According to r2SCAN+rVV10, AlCl3 adsorbate on a fluorinated m-ZrO2(-111) slab, 18.0 F atoms/nm² (coverage 0.75 per nm², intact) (remark: the surface is metastable, as it has a lower form; a bond of the surface opens) has a highest harmonic wavenumber of the adsorbate of 633 1/cm.